DFT results

Sn$_{3}$Si$_{2}$Ge$_{5}$ [R3m] was studied in DFT (PBE), where its mean density of states in a window of roughly ±0.2 eV centred on E$_{F}$ equals 0.071 states/eV per atom.